Calculated properties

compound  space group  functional  result
YSc2Se3  Immm  r2SCAN  nearest neighbours (Sc–Se) 2.70 Å; nearest neighbours (Y–Se) 2.79 Å
BiGaS6Ti2  P21/m  r2SCAN  nearest neighbours (Ga–S) 2.25 Å; nearest neighbours (Ti–S) 2.39 Å; nearest neighbours (Bi–S) 2.62 Å
Ti3VGa2C2  P3m1  r2SCAN  nearest neighbours (V–C) 2.04 Å; nearest neighbours (Ti–C) 2.09 Å; nearest neighbours (V–Ga) 2.72 Å; nearest neighbours (Ti–Ga) 2.80 Å
K$_{2}$Ni$_{3}$S$_{4}$  #69  r2SCAN  nearest neighbours (Ni–S) 2.19 Å; nearest neighbours (K–S) 3.34 Å
Ti$_{4}$NbTe$_{8}$  #12  r2SCAN+rVV10  nearest neighbours (Ti–Te) 2.71 Å; nearest neighbours (Nb–Te) 2.81 Å
MgSnGeBr$_{6}$  #102  r2SCAN+rVV10  nearest neighbours (Mg–Br) 2.68 Å; nearest neighbours (Ge–Br) 2.74 Å; nearest neighbours (Sn–Br) 2.93 Å
Ti$_{3}$NbSn$_{2}$C$_{2}$  #156  r2SCAN  nearest neighbours (Ti–C) 2.13 Å; nearest neighbours (Nb–C) 2.22 Å; nearest neighbours (Ti–Sn) 2.95 Å
ScMoB$_{2}$  #38  r2SCAN  nearest neighbours (B–B) 1.82 Å; nearest neighbours (Mo–B) 2.30 Å; nearest neighbours (Sc–B) 2.46 Å
K$_{2}$PbUSe$_{4}$  #10  r2SCAN+rVV10  nearest neighbours (U–Se) 2.80 Å; nearest neighbours (Pb–Se) 3.05 Å; nearest neighbours (K–Se) 3.21 Å
V3Fe4Ga  R-3m  r2SCAN  nearest neighbours (V–Fe) 2.45 Å; nearest neighbours (Fe–Ga) 2.57 Å
V$_{3}$Ir$_{5}$  #38  r2SCAN  nearest neighbours (V–Ir) 2.63 Å; nearest neighbours (Ir–Ir) 2.66 Å
ordered Cs$_{0.5}$Rb$_{0.5}$BF$_{4}$  #166  r2SCAN  nearest neighbours (B–F) 1.40 Å; nearest neighbours (Rb–F) 2.86 Å; nearest neighbours (Cs–F) 3.22 Å
Er$_{3}$CoGaS$_{7}$  #173  r2SCAN  nearest neighbours (Ga–S) 2.24 Å; nearest neighbours (Co–S) 2.43 Å; nearest neighbours (Er–S) 2.71 Å
ZrPdPtAu  #119  r2SCAN  nearest neighbours (Pd–Au) 2.87 Å; nearest neighbours (Zr–Pd) 2.87 Å; nearest neighbours (Zr–Pt) 2.87 Å
Sr$_{2}$Rh$_{5}$Bi$_{4}$  #69  r2SCAN  nearest neighbours (Rh–Bi) 2.67 Å; nearest neighbours (Sr–Bi) 3.47 Å
BaPdNp2S4  Cmcm  r2SCAN  nearest neighbours (Pd–S) 2.47 Å; nearest neighbours (Np–S) 2.77 Å; nearest neighbours (Ba–S) 3.06 Å